Calculated properties

Within r2SCAN meta-GGA, monoclinic Sc6Si2SbSe3 (C2/m) is found to have a ρλ figure of merit along the worst transport axis of 40.1 ×10⁻¹⁶ Ω m².

orthorhombic SrCaPdAg (Amm2) was studied in r2SCAN meta-GGA, where its ρλ figure of merit along the worst transport axis equals 26.0 ×10⁻¹⁶ Ω m².

monoclinic Ca2In4Sn3 (C2/m) was studied in r2SCAN meta-GGA, where its ρλ figure of merit along the worst transport axis equals 21.0 ×10⁻¹⁶ Ω m².

Within r2SCAN+rVV10, AuSb2Te (R-3m) is found to have a ρλ figure of merit along the worst transport axis of 8.99 ×10⁻¹⁶ Ω m².

Within r2SCAN meta-GGA, Sr2PdRhN2 (Pmmm) is found to have a ρλ figure of merit along the worst transport axis of 186 ×10⁻¹⁶ Ω m².

Within r2SCAN meta-GGA, orthorhombic YbPtGa (Pnma) is found to have a ρλ figure of merit along the worst transport axis of 24.0 ×10⁻¹⁶ Ω m².

Within r2SCAN meta-GGA, TiCrSi (P-62m) is found to have a ρλ figure of merit along the worst transport axis of 76.4 ×10⁻¹⁶ Ω m² and a current spin polarization of 13 %.

Within r2SCAN meta-GGA, Ca2RuPt3Si4 (P-4m2) is found to have a ρλ figure of merit along the worst transport axis of 28.8 ×10⁻¹⁶ Ω m².

Within r2SCAN meta-GGA, orthorhombic V3Rh2Pt3 (Immm) is found to have a ρλ figure of merit along the worst transport axis of 32.3 ×10⁻¹⁶ Ω m².

tetragonal PdAuAl2 (P4/mmm) was studied in r2SCAN meta-GGA, where its ρλ figure of merit along the worst transport axis equals 11.7 ×10⁻¹⁶ Ω m².

Within r2SCAN meta-GGA, orthorhombic LaYAg3 (Cmcm) is found to have a ρλ figure of merit along the worst transport axis of 21.2 ×10⁻¹⁶ Ω m².

orthorhombic CaCuAl4 (Cmcm) was studied in r2SCAN meta-GGA, where its ρλ figure of merit along the worst transport axis equals 28.5 ×10⁻¹⁶ Ω m².

Within r2SCAN meta-GGA, Sr2Rh5Cu12 (R-3m) is found to have a ρλ figure of merit along the worst transport axis of 31.1 ×10⁻¹⁶ Ω m² and a current spin polarization of 7 %.

orthorhombic BaLaMnSe4 (Cmcm) was studied in r2SCAN+rVV10, where its ρλ figure of merit along the worst transport axis equals 197 ×10⁻¹⁶ Ω m² and its current spin polarization equals 100 %.

Within r2SCAN meta-GGA, tetragonal TiCuAu (I4mm) is found to have a ρλ figure of merit along the worst transport axis of 65.9 ×10⁻¹⁶ Ω m².

Within r2SCAN meta-GGA, tetragonal Mg8Ir (I4/mmm) is found to have a ρλ figure of merit along the worst transport axis of 15.3 ×10⁻¹⁶ Ω m².

monoclinic TiTaTe4 (P2/m) was studied in r2SCAN+rVV10, where its ρλ figure of merit along the worst transport axis equals 208 ×10⁻¹⁶ Ω m².

monoclinic AuRh2Te4 (C2/m) was studied in r2SCAN meta-GGA, where its ρλ figure of merit along the worst transport axis equals 54.6 ×10⁻¹⁶ Ω m².

monoclinic La8CoRhAu2 (P2/m) was studied in r2SCAN meta-GGA, where its ρλ figure of merit along the worst transport axis equals 31.1 ×10⁻¹⁶ Ω m².

monoclinic TiIrSe4 (C2/m) was studied in r2SCAN+rVV10, where its ρλ figure of merit along the worst transport axis equals 72.1 ×10⁻¹⁶ Ω m².

Within r2SCAN meta-GGA, tetragonal LaIrAl4Si2 (P4/mmm) is found to have a ρλ figure of merit along the worst transport axis of 29.7 ×10⁻¹⁶ Ω m².

Ba2NiRhIn4 (Amm2) was studied in r2SCAN meta-GGA, where its ρλ figure of merit along the worst transport axis equals 23.8 ×10⁻¹⁶ Ω m².

Within r2SCAN meta-GGA, orthorhombic CaLaRh2Al4 (Amm2) is found to have a ρλ figure of merit along the worst transport axis of 24.3 ×10⁻¹⁶ Ω m².

orthorhombic Sr3Zn2Al9 (Immm) was studied in r2SCAN meta-GGA, where its ρλ figure of merit along the worst transport axis equals 21.6 ×10⁻¹⁶ Ω m².

orthorhombic Y6CoSn2 (Imm2) was studied in r2SCAN meta-GGA, where its ρλ figure of merit along the worst transport axis equals 149 ×10⁻¹⁶ Ω m² and its current spin polarization equals -14 %.

orthorhombic Ca2Rh5Si4 (Fmmm) was studied in r2SCAN meta-GGA, where its ρλ figure of merit along the worst transport axis equals 36.1 ×10⁻¹⁶ Ω m².

tetragonal SrMnPdAs2 (I-4m2) was studied in r2SCAN meta-GGA, where its ρλ figure of merit along the worst transport axis equals 71.3 ×10⁻¹⁶ Ω m².

Within r2SCAN meta-GGA, monoclinic Pd2RhTe4 (C2/m) is found to have a ρλ figure of merit along the worst transport axis of 27.2 ×10⁻¹⁶ Ω m².

Within r2SCAN meta-GGA, tetragonal ScAlGe2 (P4/mmm) is found to have a ρλ figure of merit along the worst transport axis of 9.60 ×10⁻¹⁶ Ω m².

rhombohedral Y4Ir3 (R-3m) was studied in r2SCAN meta-GGA, where its ρλ figure of merit along the worst transport axis equals 19.9 ×10⁻¹⁶ Ω m².

monoclinic PdAg4Au3 (C2/m) was studied in r2SCAN meta-GGA, where its ρλ figure of merit along the worst transport axis equals 11.8 ×10⁻¹⁶ Ω m².

tetragonal La3RhSe2 (I4/mmm) was studied in r2SCAN+rVV10, where its ρλ figure of merit along the worst transport axis equals 29.6 ×10⁻¹⁶ Ω m².